Simulation summary

| crystal | space group | method | remark | result |
|---|---|---|---|---|
| KLiCdO2 | C2/m | DFT-HSE06 | doubtful | hole effective mass (harmonic mean over directions) 2.081 m0 |
| NaBBr4 | No. 63 | DFT (LDA) | - | effective mass of electrons 0.33 m0 |
| Ag2PF8 | No. 12 | rev-vdW-DF2 | - | electronic density of states near the Fermi level (within about 0.4 eV) 0.246 states/eV per atom |
| CoIrNiAl | No. 47 | DFT-r2SCAN | - | total magnetic moment per atom 0.63 μB per atom |